Calculated properties

| formula | space group | system | theory | remark | result |
|---|---|---|---|---|---|
| gas-phase ion-pair formation e⁻ + Ni(OH)(dmap) → Ni(OH)⁻ + dmap⁺ (rearranged) + e⁻ | - | dmap: 1-dimethylamino-2-propoxo | ωB97M-V//ωB97X-D3(BJ) | not checked against measurements; a ground state's spin is unsure | minimum energy thermochemically required for the reaction at 0 K 7.76 eV |
| zinc-blende SiGe | F-43m | interstitial vanadium (V, which isn't a vacancy), an ordered alloy, charge 0, spin 1/2, about C3v symmetry, nucleus: Si with 4 Ge at 2.39 to 2.48 Å and 1 V at 2.43 Å, 2.43 Å from the atom with the most spin, mean of 3 alike | r2SCAN on HSE06 geometries | the ground state is unsure | integrated spin magnetization in the atom's Voronoi volume -0.002 electrons |
| OH-terminated amorphous SiO₂ (4.1 OH nm⁻²) | - | C atom (in C6H18N3Sn; bonded to 3 H and N; one of 6 alike) of the adsorbed product of the step O-H* + Sn(NMe2)4 → O-Sn(NMe2)3* + HNMe2, coverage 0.69 per nm² | r2SCAN+rVV10 | one small patch, and a learned potential made the glass; the surface is metastable, as it has a lower form; the product may have lower forms | shortest C–H bond length 1.09 angstrom; distance from C to its farthest bonded H neighbor 1.10 angstrom; carbon–nitrogen bond length 1.46 angstrom; perpendicular height above the outermost heavy atom of the adsorbate-free substrate 2.5 angstrom |
| wurtzite GaN | P63mc | Li on Ga's site next to Sc on Ga's site, charge -1, spin 1/2, about C1 symmetry, nucleus: Li with 4 N at 1.95 to 2.36 Å, part of the defect, 2.36 Å from the atom with the most spin | PBEsol on HSE06 geometries | - | a_iso(⁷Li) -3.83 MHz; lithium-7 axial hyperfine parameter (A∥ − a_iso)/2 1.74 MHz; ⁷Li quadrupole coupling constant (QCC) -0.29 MHz; integrated spin magnetization in the atom's Voronoi volume 0.017 electrons |
| the reaction Al(iPr-amd)(CH3)2* → Al(CH3)2* + iPr-amd* on Al/Cu-terminated θ-CuAl2(101) | - | iPr-amd: N,N'-diisopropylacetamidinate | harmonic transition-state theory on optB88-vdW//rev-vdW-DF2 | the same calculation in rev-vdW-DF2 missed its lab check on barriers | log10 k_fwd (s⁻¹) at 200 °C 10.8; log10 k_fwd (s⁻¹) at 300 °C 11.1; log10 k_fwd (s⁻¹) at 400 °C 11.4; log10 of the reverse rate constant in s⁻¹ at 300 °C, per site at unit coverages 8.5; base-10 logarithm of the reactive sticking coefficient at 300 °C -0.1 |
| gaseous Ga(NCO)2 | - | name: bis(isocyanato)gallium | G0W0@ωB97X-D3(BJ)//ωB97X-D3(BJ) | not checked against measurements | IE of occupied level 1, numbered from the top with degenerate levels merged 9.3 eV; IE of occupied level 2, numbered from the top with degenerate levels merged 11.3 eV; IE of occupied level 3, numbered from the top with degenerate levels merged 11.8 eV; IE of occupied level 4, numbered from the top with degenerate levels merged 12.4 eV; IE of occupied level 5, numbered from the top with degenerate levels merged 15.6 eV; IE of occupied level 6, numbered from the top with degenerate levels merged 16.0 eV |
| a shorted capacitor of wurtzite Al0.67Sc0.33N (0001) between Pt(111) electrodes | - | 8 cation planes thick, ordered alloy with zigzag chains of the rarer cation, fcc Pt strained to fit the film, abrupt single-domain model, with Ta in place of the metal of the electrode's first plane at its top interface, polarized away from the top interface | r2SCAN+rVV10 | not checked against measurements; an electrode reconstructed | fraction of the bulk out-of-plane polarization retained at the center of the film 107 % |
| interstitial O near the SiO₂/Si₀.₅Ge₀.₅(001) interface, with the Si₀.₅Ge₀.₅ strained to Si | - | 2.4 Å into the amorphous SiO2 from interface 1, bonded to 2 Si at charge 0, bonded to 2 Si at charge -2, Fermi level at the VBM of Si0.5Ge0.5, against O2 molecules | DFT-HSE06 | one site in one model; the defect moves or rebonds away from this site; not checked against measurements | E^f (q = 0) 1.31 eV |
| germanium (Ge) | - | B_Ge–N_Ge center, net spin 0 μB at charge 0 and 1 μB at charge -1 | DD-r2SCAN | the pair isn't bound at some charges; such values missed their lab check | vertical emission energy for recombination of a conduction band electron with the defect in charge state 0 0.16 eV; vertical optical ionization energy, electron to the conduction band, initial charge state -1 0.30 eV; vertical photoluminescence energy for hole capture at charge -1 0.41 eV; vertical photoionization energy for hole emission from charge state 0 0.54 eV |
| V_O near the a-HfO₂/a-SiO₂ interface | - | 5.6 Å into the amorphous HfO2 from interface 2, total charge +1, reaction: H in the O vacancy → the vacancy + H on a nearby anion | DFT-r2SCAN | one path at one site in one model; the products have a lower arrangement; not checked against measurements | E_a,rev 0.47 eV; reaction energy ΔE_r (E_FS − E_IS) 2.67 eV |
| crystalline SiGe (F-43m) containing 6.25 Zn_Ge impurities per hundred Ge sites (1.5×10²¹ cm⁻³) | - | ordered alloy, periodic array of neutral dopants, at the undoped r2SCAN lattice, site symmetry -43m | DFT-r2SCAN | not checked against measurements | mean Zn nearest-neighbour bond length 2.367 angstrom; shift of Zn away from its nominal lattice site 0.00 angstrom; average nearest-neighbor distance of the replaced atom in the undoped crystal 2.402 angstrom |
| cyclo[CH(SiI₃)CHCHCHCH] on the Si/Ti-terminated C54 TiSi₂(131) surface (a < b < c setting) | - | - | optB88-vdW//rev-vdW-DF2 | the same calculation in rev-vdW-DF2 missed its lab check on binding energies; some starts fell apart, so it may be short-lived | Gibbs adsorption energy within the harmonic approximation at 200 °C and 10 Pa -0.90 eV; Gibbs adsorption energy within the harmonic approximation at 300 °C and 10 Pa -0.59 eV; Gibbs adsorption energy within the harmonic approximation at 400 °C and 10 Pa -0.28 eV |
| hexagonal tungsten carbide (WC) | P6̄m2, No. 187 | V impurity, rich limits set by the pure elements or spontaneous vacancies, ignoring other compounds | PBEsol on r2SCAN geometries | not checked against measurements | equilibrium activation energy for diffusion by the interstitial mechanism, relative to its most stable site (W-rich limit) 10.26 eV; equilibrium activation energy for diffusion by the interstitial mechanism, relative to its most stable site (C-rich limit) 10.75 eV |
| Cl-covered Si(111) at 10.4 Cl atoms/nm², starting from the clean (2×2) reconstruction with adatoms and rest atoms | - | 1.53 nm² cell | r2SCAN+rVV10 | a rebuilt layer, which a real surface needn't reach; this method missed its lab check on level shifts | change in vacuum level on surface modification, aligned to the potential in the slab interior 0.97 eV |
| aluminum nitride (AlN) | - | Li_Al–S_N center, charge 0, spin 1/2, about Cs symmetry, nucleus: Al with 4 N at 1.89 to 1.90 Å, 2.82 Å from the atom with the most spin | DD-PBE0 on HSE06 geometries | the isotropic part lacks core polarization | a_iso(²⁷Al) 6.57 MHz; b(²⁷Al) = (A_∥ − A_iso)/2 0.39 MHz |
| Cl substituting for Ni at the coincidence interface of Si-terminated NiSi2(111) with O-terminated α-quartz SiO2(0001) | - | one solute atom per 0.88 nm², matched at 7:4 surface cells, rotated by 19.1°, SiO2 strained by 2.4% and 2.4% | DFT-r2SCAN | not checked against measurements; an idealized interface, with no sites tried inside the SiO2; the partner has distorted; a lower, rearranged form isn't counted; the conductor would break within itself first; the bare oxygen-rich face may have a lower form | free-surface segregation energy from a substitutional site in bulk NiSi₂ (negative if bound), solute on the NiSi₂ fracture surface -7.25 eV |
| cubic calcium fluoride | - | vacancy-assisted diffusion of substitutional Ga on Ca sites, path: the lowest for long-range travel, charge -1 | DFT-PBEsol | not checked against measurements | barrier height for migration 1.63 eV |
| a free-standing (101) film of 8 cation layers cut from polar orthorhombic (Pca21) HfO2 | - | polar axis c, with 3 HCl taken up on each face per 36 Å² cell | one-shot HSE06 on r2SCAN+rVV10 orbitals and geometries | not checked against measurements; it may have no barrier to the lower form; sensitive to the arrangement of H; only metastable; the k-mesh can miss a band edge | surface ionization energy at the positive end of the polarization 7.54 eV; ionization energy of the negative polar surface 8.13 eV; E_ea (positively polarised face) 3.59 eV; E_ea (negatively polarised face) 4.19 eV; theoretical energy band gap (counting any surface states) 3.94 eV |
| near-interface Si dangling bond with one Ge and two Si back-bonds under HfO₂/SiO₂ on Si-strained Si₀.₇₅Ge₀.₂₅(001) | - | 0.4 Å into the Si0.75Ge0.25 from interface 1, the upper (001) face of Si0.75Ge0.25 against SiO2, total charge 0, reaction: Si-H + H2O → Si-OH + H2 | HISS | one path at one site in one model; not checked against measurements | energy of the activated complex (ref. charge-neutral passivated site alone and free H₂O) 1.66 eV |
| CH₂CH₂CO* + O* -> CHCH₂CO* + OH* on Ir (100) | - | - | optB88-vdW//rev-vdW-DF2 | the same calculation in rev-vdW-DF2 missed its lab check | activation energy relative to the separately adsorbed reactants 1.12 eV |
| SiBr₂I₂* dissociation to SiBrI₂* and Br* on Mo/Si-terminated t-MoSi₂(110) | - | - | RPBE//rev-vdW-DF2 | not checked against measurements | ΔE_rxn (species adsorbed separately) -0.80 eV |
| hexagonal lanthanum oxide | P3̄m1, No. 164 | point defect Ni_La, net spin 4 μB at charge +1 and 3 μB at charge 0 | DD-r2SCAN | the same atoms are lower as another defect; the host itself traps this carrier about as well | (+/0) thermodynamic transition level above the valence band edge 1.24 eV; (+/0) thermodynamic transition level below the conduction band edge 4.79 eV |
| amorphous SiOₓ with x = 1.75 (modelled as Si40O70) | - | reaction Si-O + HCl → Si-Cl + H-O of one molecule with one Si-O bond, lowest found in a search over such bonds | PBE0-D3(BJ) on r2SCAN+rVV10 geometries | the same calculation in r2SCAN+rVV10 missed its lab check on reaction energies; the glass is a bond-switching model | reaction energy relative to the gas-phase molecule and the pristine glass (negative = exothermic) -0.33 eV |
| unmodified tantalum (110) | - | ordered monolayer of the thiol C11H22S (R-SH → RS* + ½ H2, R = undec-10-enyl), 5.21 molecules per nm², 2 per cell | rev-vdW-DF2 | not checked against measurements | energy of reaction per attached molecule starting from the unfunctionalised substrate and the gas (negative if downhill) -3.42 eV; SAM formation energy per area vs the unfunctionalized surface and gas-phase precursor (favorable when negative) -17.8 eV/nm²; Φ_bare 5.06 eV |